Relaxed structures from a DFT study of the ligand transfer F* + HCOOH → HCOO* + HF, which hands HCOO to a top Zr atom (originally bonded to 6 F) on β-ZrF4(-111)

They can include metastable forms and reference structures, such as a clean host or a free molecule. Learned potentials proposed many of the starting structures, and made any amorphous part.

A slab (CF108H2O2Zr27), relaxed in r2SCAN+rVV10 with the first 40 atoms held:
140
Lattice="12.5928 0 0 -5.6259 14.2797 0 0 0 25" pbc="T T F"
F 6.562 5.092 6
F 6.148 13.282 6.018
F -0.37 8.184 6.238
F 1.135 10.67 6.421
F 6.27 8.835 6.526
F -0.159 4.394 6.559
F 0.443 13.901 6.705
F 3.51 0.959 6.776
F 0.489 1.557 6.794
F 4.364 11.042 6.801
F -3.847 11.376 6.829
F 8.179 2.036 6.931
F 2.119 6.652 6.933
F -2.265 6.295 7.135
F 5.268 2.695 7.272
Zr 12.093 0.12 7.498
Zr 0.02 9.569 7.461
F -1.667 10.677 7.642
F 10.385 1.208 7.726
Zr 5.885 4.556 7.659
F 4.163 5.598 7.713
Zr 5.387 9.849 7.846
Zr 4.942 0.502 7.925
Zr -1.109 5.087 8.024
F 9.955 3.728 8.215
F 3.912 8.376 8.154
F -2.123 13.208 8.306
F -4.617 13.315 8.34
F 6.993 10.913 8.529
F 7.528 3.866 8.616
F 1.436 8.527 8.563
Zr -3.421 11.593 8.655
F 5.202 13.104 8.728
Zr 8.681 2.07 8.759
F 0.542 6.084 8.799
Zr 2.582 6.747 8.757
F -1.248 8.412 8.835
F 6.688 1.378 8.873
F 6.454 6.139 8.859
F 0.396 10.797 9.154
F 6.27 8.586 9.33
F -0.281 3.612 9.366
F -3.414 9.608 9.401
F 8.825 0.102 9.483
F -0.187 0.93 9.486
F 4.405 10.832 9.536
F 0.034 13.44 9.507
F 4.029 1.579 9.553
F 4.991 4.006 9.551
F 2.625 4.791 9.669
F -1.964 6.073 9.759
F 4.331 6.815 10.074
F 8.286 7.265 10.131
F 10.348 2.167 10.176
F -1.769 11.541 10.167
F 2.155 12.155 10.172
F 1.715 2.487 10.378
Zr -2.425 7.991 10.405
Zr 4.085 12.686 10.388
F -4.269 12.084 10.639
Zr 6.248 7.131 10.721
F 7.926 2.622 10.819
Zr 3.604 3.178 10.762
F 1.865 7.239 10.804
Zr 0.141 11.913 10.843
Zr -0.324 2.304 10.955
F -0.496 7.918 11.131
F 5.972 12.77 11.132
F 6.794 5.158 11.242
F 0.896 9.919 11.392
F 5.573 2.855 11.596
F 5.693 8.991 11.604
F -0.898 4.244 11.701
F -2.564 9.334 11.845
F 0.32 0.488 11.888
F -0.559 13.673 11.937
F 3.757 14.052 11.916
F 4.026 11.311 11.988
F 9.189 4.317 12.128
F 3.487 4.64 12.14
F -2.563 6.715 12.123
F 3.468 1.731 12.19
F 3.164 8.909 12.183
F 5.046 6.68 12.421
F 7.466 7.366 12.418
F -3.119 13.663 12.405
F 10.882 1.912 12.514
Zr 7.251 3.593 12.501
Zr 1.078 8.186 12.469
F -0.93 11.24 12.478
F 1.471 12.114 12.49
Zr -5.014 12.773 12.527
F 0.871 2.84 12.643
F -3.783 11.148 13.049
F -0.129 6.473 13.103
F 6.292 11.158 13.136
Zr -1.792 5.161 13.294
Zr 4.744 9.717 13.262
F 8.203 2.004 13.408
F 2.307 6.727 13.405
Zr 4.12 0.111 13.641
F -0.706 8.836 13.562
F 5.662 13.595 13.597
F 5.504 4.246 13.651
Zr 9.911 0.706 13.879
F 5.406 1.529 13.873
F 7.765 5.145 13.871
F 1.61 9.655 13.913
Zr 4.055 5.768 14.039
Zr -2.103 10.352 13.966
F 9.108 8.728 14.117
F 6.467 8.886 14.23
F -2.078 12.487 14.315
F 2.944 13.457 14.285
F 2.386 1.245 14.377
F 10.126 3.683 14.353
F 2.705 4.067 14.411
F 4.111 8.151 14.353
F -4.659 13.179 14.414
F 0.31 13.346 14.386
F -0.127 4.433 14.502
Zr 7.779 7.212 14.512
F 3.661 10.934 14.494
F 9.787 6.355 14.635
Zr 1.594 11.752 14.554
F -0.506 1.603 14.699
Zr 1.09 2.79 14.737
F 5.895 6.431 14.858
F -0.221 10.913 14.957
F 9.687 1.101 15.698
F -2.608 10.389 15.789
H -3.73 13.373 15.757
O 4.106 0.193 15.876
F 3.587 5.935 15.853
F 7.902 7.441 16.369
F 1.918 11.923 16.399
F 1.339 2.771 16.611
O -3.412 13.528 16.684
C -2.257 14.094 16.787
H -1.951 14.236 17.826

A slab (CF108H2O2Zr27), relaxed in r2SCAN+rVV10 with the first 40 atoms held:
140
Lattice="12.5928 0 0 -5.6259 14.2797 0 0 0 25" pbc="T T F"
F 6.562 5.092 6
F 6.148 13.282 6.018
F -0.37 8.184 6.238
F 1.135 10.67 6.421
F 6.27 8.835 6.526
F -0.159 4.394 6.559
F 0.443 13.901 6.705
F 3.51 0.959 6.776
F 0.489 1.557 6.794
F 4.364 11.042 6.801
F -3.847 11.376 6.829
F 8.179 2.036 6.931
F 2.119 6.652 6.933
F -2.265 6.295 7.135
F 5.268 2.695 7.272
Zr 12.093 0.12 7.498
Zr 0.02 9.569 7.461
F -1.667 10.677 7.642
F 10.385 1.208 7.726
Zr 5.885 4.556 7.659
F 4.163 5.598 7.713
Zr 5.387 9.849 7.846
Zr 4.942 0.502 7.925
Zr -1.109 5.087 8.024
F 9.955 3.728 8.215
F 3.912 8.376 8.154
F -2.123 13.208 8.306
F -4.617 13.315 8.34
F 6.993 10.913 8.529
F 7.528 3.866 8.616
F 1.436 8.527 8.563
Zr -3.421 11.593 8.655
F 5.202 13.104 8.728
Zr 8.681 2.07 8.759
F 0.542 6.084 8.799
Zr 2.582 6.747 8.757
F -1.248 8.412 8.835
F 6.688 1.378 8.873
F 6.454 6.139 8.859
F 0.396 10.797 9.154
F 6.271 8.59 9.332
F -0.277 3.612 9.366
F -3.411 9.604 9.4
F 8.821 0.101 9.476
F -0.18 0.935 9.482
F 4.403 10.833 9.538
F 0.032 13.443 9.513
F 4.032 1.574 9.56
F 4.99 4.003 9.551
F 2.629 4.789 9.675
F -1.964 6.072 9.758
F 4.332 6.815 10.074
F 8.287 7.264 10.131
F 10.351 2.164 10.172
F -1.764 11.538 10.167
F 2.152 12.156 10.178
F 1.721 2.482 10.385
Zr -2.423 7.991 10.405
Zr 4.083 12.69 10.389
F -4.258 12.076 10.622
Zr 6.248 7.134 10.719
F 7.934 2.617 10.816
Zr 3.608 3.173 10.765
F 1.867 7.238 10.802
Zr 0.137 11.914 10.843
Zr -0.323 2.303 10.955
F -0.491 7.911 11.131
F 5.962 12.764 11.133
F 6.798 5.161 11.23
F 0.887 9.923 11.4
F 5.582 2.856 11.595
F 5.685 8.988 11.606
F -0.886 4.248 11.702
F -2.554 9.336 11.844
F 0.305 0.486 11.885
F -0.556 13.69 11.946
F 3.753 14.068 11.91
F 4.014 11.313 11.998
F 9.199 4.316 12.118
F 3.491 4.631 12.147
F -2.559 6.714 12.123
F 3.486 1.735 12.211
F 3.162 8.907 12.178
F 5.048 6.667 12.42
F 7.465 7.368 12.414
F -3.1 13.662 12.381
F 10.872 1.928 12.511
Zr 7.262 3.605 12.485
Zr 1.08 8.185 12.469
F -0.938 11.262 12.483
F 1.467 12.119 12.493
Zr -5.019 12.768 12.537
F 0.874 2.824 12.646
F -0.128 6.481 13.117
F -3.772 11.149 13.061
F 6.288 11.143 13.134
Zr -1.784 5.161 13.295
Zr 4.74 9.717 13.263
F 8.183 2.015 13.425
F 2.311 6.72 13.399
Zr 4.082 0.075 13.64
F -0.698 8.846 13.559
F 5.619 13.571 13.604
F 5.512 4.228 13.661
Zr 9.922 0.716 13.879
F 5.448 1.513 13.878
F 7.768 5.151 13.859
F 1.625 9.65 13.916
Zr 4.054 5.757 14.037
Zr -2.099 10.354 13.976
F 9.101 8.732 14.11
F 6.463 8.88 14.232
F -2.075 12.502 14.342
F -4.678 13.236 14.349
F 2.929 13.476 14.278
F 2.43 1.251 14.409
F 10.116 3.693 14.356
F 2.708 4.048 14.419
F 4.108 8.151 14.352
F 0.315 13.357 14.376
F -0.122 4.413 14.478
Zr 7.78 7.215 14.509
F 3.663 10.941 14.511
Zr 1.614 11.75 14.544
F 9.788 6.359 14.631
F -0.531 1.592 14.692
Zr 1.087 2.761 14.741
F 5.894 6.423 14.853
F -0.2 10.927 14.941
H 6.166 1.295 15.377
F 9.643 1.126 15.689
F 3.579 5.935 15.849
F -2.541 10.322 15.808
O 4.169 0.227 15.895
O 6.167 1.152 16.356
F 7.898 7.428 16.369
F 1.883 12.005 16.393
F 1.267 2.864 16.615
C 5.054 0.57 16.678
H 4.945 0.399 17.751

A slab (CF108H2O2Zr27), relaxed in r2SCAN+rVV10 with the first 40 atoms held:
140
Lattice="12.5928 0 0 -5.6259 14.2797 0 0 0 25" pbc="T T F"
F 6.562 5.092 6
F 6.148 13.282 6.018
F -0.37 8.184 6.238
F 1.135 10.67 6.421
F 6.27 8.835 6.526
F -0.159 4.394 6.559
F 0.443 13.901 6.705
F 3.51 0.959 6.776
F 0.489 1.557 6.794
F 4.364 11.042 6.801
F -3.847 11.376 6.829
F 8.179 2.036 6.931
F 2.119 6.652 6.933
F -2.265 6.295 7.135
F 5.268 2.695 7.272
Zr 12.093 0.12 7.498
Zr 0.02 9.569 7.461
F -1.667 10.677 7.642
F 10.385 1.208 7.726
Zr 5.885 4.556 7.659
F 4.163 5.598 7.713
Zr 5.387 9.849 7.846
Zr 4.942 0.502 7.925
Zr -1.109 5.087 8.024
F 9.955 3.728 8.215
F 3.912 8.376 8.154
F -2.123 13.208 8.306
F -4.617 13.315 8.34
F 6.993 10.913 8.529
F 7.528 3.866 8.616
F 1.436 8.527 8.563
Zr -3.421 11.593 8.655
F 5.202 13.104 8.728
Zr 8.681 2.07 8.759
F 0.542 6.084 8.799
Zr 2.582 6.747 8.757
F -1.248 8.412 8.835
F 6.688 1.378 8.873
F 6.454 6.139 8.859
F 0.396 10.797 9.154
F 6.271 8.586 9.332
F -0.282 3.613 9.365
F -3.41 9.604 9.405
F 8.824 0.102 9.479
F -0.185 0.933 9.483
F 4.406 10.833 9.54
F 0.034 13.442 9.508
F 4.031 1.58 9.553
F 4.992 4.008 9.552
F 2.626 4.793 9.67
F -1.963 6.073 9.758
F 4.332 6.815 10.076
F 8.288 7.262 10.132
F 10.348 2.166 10.175
F -1.763 11.537 10.168
F 2.154 12.156 10.178
F 1.715 2.49 10.375
Zr -2.423 7.99 10.405
Zr 4.087 12.69 10.391
F -4.259 12.073 10.62
Zr 6.249 7.131 10.721
F 7.927 2.622 10.819
Zr 3.604 3.178 10.761
F 1.866 7.238 10.805
Zr 0.14 11.914 10.841
Zr -0.324 2.303 10.954
F -0.493 7.919 11.132
F 5.966 12.772 11.135
F 6.797 5.159 11.242
F 0.896 9.923 11.397
F 5.573 2.856 11.598
F 5.692 8.988 11.606
F -0.892 4.247 11.7
F 0.316 0.493 11.885
F -2.562 9.327 11.855
F -0.548 13.68 11.941
F 3.747 14.06 11.914
F 4.018 11.312 11.998
F 9.192 4.314 12.13
F 3.488 4.641 12.14
F -2.558 6.711 12.123
F 3.465 1.735 12.188
F 3.165 8.907 12.182
F 5.05 6.677 12.424
F 7.471 7.369 12.419
F -3.1 13.659 12.379
F 10.878 1.922 12.514
Zr 7.253 3.593 12.498
Zr 1.082 8.186 12.468
F -0.934 11.246 12.48
F 1.465 12.12 12.494
Zr -5.009 12.778 12.538
F 0.874 2.835 12.643
F -0.128 6.477 13.112
F -3.773 11.143 13.053
F 6.29 11.149 13.136
Zr -1.785 5.157 13.296
Zr 4.748 9.719 13.262
F 8.197 2.006 13.411
F 2.31 6.728 13.407
Zr 4.108 0.104 13.633
F -0.698 8.842 13.564
F 5.63 13.587 13.599
F 5.503 4.242 13.656
Zr 9.914 0.715 13.88
F 5.4 1.518 13.876
F 7.763 5.147 13.87
F 1.621 9.657 13.914
Zr 4.054 5.762 14.038
Zr -2.101 10.352 13.961
F 9.112 8.736 14.142
F 6.47 8.882 14.233
F -2.068 12.495 14.325
F 2.942 13.458 14.288
F 2.417 1.248 14.39
F 10.122 3.687 14.361
F 2.703 4.062 14.412
F 4.111 8.157 14.357
F -4.672 13.214 14.363
F 0.315 13.344 14.405
F -0.122 4.417 14.489
Zr 7.78 7.21 14.511
F 3.668 10.936 14.512
Zr 1.618 11.752 14.544
F 9.788 6.355 14.631
F -0.519 1.6 14.695
Zr 1.095 2.767 14.735
F 5.895 6.43 14.859
F -0.207 10.921 14.954
F 9.672 1.104 15.7
F -2.555 10.397 15.805
O 4.127 0.256 15.908
F 3.593 5.926 15.856
F 7.902 7.423 16.372
F 1.872 11.956 16.404
H -1.436 12.59 16.549
F 1.304 2.817 16.615
C -1.464 13.66 16.764
O -1.465 13.931 18.042
H 4.122 0.616 18.162

A slab (CF107HO2Zr27), relaxed in r2SCAN+rVV10 with the first 40 atoms held:
138
Lattice="12.5928 0 0 -5.6259 14.2797 0 0 0 25" pbc="T T F"
F 6.562 5.092 6
F 6.148 13.282 6.018
F -0.37 8.184 6.238
F 1.135 10.67 6.421
F 6.27 8.835 6.526
F -0.159 4.394 6.559
F 0.443 13.901 6.705
F 3.51 0.959 6.776
F 0.489 1.557 6.794
F 4.364 11.042 6.801
F -3.847 11.376 6.829
F 8.179 2.036 6.931
F 2.119 6.652 6.933
F -2.265 6.295 7.135
F 5.268 2.695 7.272
Zr 12.093 0.12 7.498
Zr 0.02 9.569 7.461
F -1.667 10.677 7.642
F 10.385 1.208 7.726
Zr 5.885 4.556 7.659
F 4.163 5.598 7.713
Zr 5.387 9.849 7.846
Zr 4.942 0.502 7.925
Zr -1.109 5.087 8.024
F 9.955 3.728 8.215
F 3.912 8.376 8.154
F -2.123 13.208 8.306
F -4.617 13.315 8.34
F 6.993 10.913 8.529
F 7.528 3.866 8.616
F 1.436 8.527 8.563
Zr -3.421 11.593 8.655
F 5.202 13.104 8.728
Zr 8.681 2.07 8.759
F 0.542 6.084 8.799
Zr 2.582 6.747 8.757
F -1.248 8.412 8.835
F 6.688 1.378 8.873
F 6.454 6.139 8.859
F 0.396 10.797 9.154
F 6.277 8.593 9.333
F -0.285 3.62 9.376
F -3.406 9.603 9.398
F 8.811 0.096 9.462
F -0.172 0.95 9.477
F 4.399 10.833 9.534
F 0.053 13.415 9.463
F 4.041 1.566 9.569
F 5.014 3.99 9.569
F 2.642 4.79 9.674
F -1.962 6.071 9.757
F 4.332 6.815 10.073
F 8.293 7.265 10.134
F 10.353 2.157 10.178
F -1.764 11.545 10.172
F 2.148 12.142 10.179
F 1.725 2.499 10.371
Zr -2.417 7.992 10.415
Zr 4.075 12.693 10.383
F -4.274 12.041 10.611
Zr 6.248 7.14 10.72
F 7.936 2.638 10.808
Zr 3.614 3.172 10.764
F 1.871 7.26 10.809
Zr 0.133 11.92 10.833
Zr -0.319 2.308 10.961
F -0.483 7.88 11.143
F 5.957 12.768 11.116
F 6.803 5.166 11.227
F 0.798 9.946 11.434
F 5.646 8.986 11.599
F 5.587 2.815 11.651
F -0.845 4.258 11.725
F -2.524 9.365 11.829
F -0.493 13.791 11.844
F 0.296 0.479 11.871
F 3.74 14.075 11.895
F 4.013 11.325 11.989
F 9.231 4.305 12.131
F 3.513 4.629 12.138
F -2.543 6.71 12.13
F 3.452 1.716 12.19
F 3.122 8.942 12.19
F -3.101 13.62 12.309
F 5.05 6.668 12.422
F 7.465 7.398 12.407
F 10.876 1.943 12.523
Zr 7.283 3.623 12.489
Zr 1.074 8.192 12.487
F -0.999 11.426 12.527
F 1.445 12.14 12.489
Zr 7.558 12.767 12.515
F 0.913 2.776 12.65
F 6.295 11.142 13.112
F -3.758 11.18 13.085
F -0.124 6.523 13.19
Zr -1.761 5.156 13.325
Zr 4.731 9.732 13.265
F 8.167 2.011 13.412
F 2.329 6.721 13.391
Zr 4.104 0.048 13.523
F -0.715 8.902 13.555
F 5.582 13.562 13.586
F 5.542 4.238 13.657
F 7.786 5.186 13.84
Zr 9.909 0.721 13.878
F 1.595 9.681 13.933
Zr 4.066 5.741 14.038
Zr -2.103 10.399 14.005
F 9.118 8.756 14.104
F 5.136 1.52 14.179
F 6.464 8.898 14.226
F -4.709 13.269 14.314
F 2.897 13.497 14.275
F 10.109 3.709 14.391
F 2.739 4.023 14.395
F -0.095 4.362 14.434
F 4.103 8.178 14.353
F 0.263 13.391 14.362
F 2.506 1.147 14.513
Zr 7.789 7.238 14.505
F 3.648 10.968 14.487
F -2.126 12.641 14.474
F 9.803 6.375 14.636
Zr 1.595 11.784 14.553
F -0.493 1.566 14.678
Zr 1.146 2.699 14.74
F 5.899 6.44 14.846
F -0.236 10.975 14.954
F 9.69 1.114 15.695
F 3.576 5.923 15.845
F -2.583 10.369 15.82
F 7.906 7.457 16.361
F 1.913 11.958 16.393
O 1.251 2.91 16.647
C 1.398 3.084 17.981
H 0.882 3.993 18.326
O 2.01 2.336 18.672
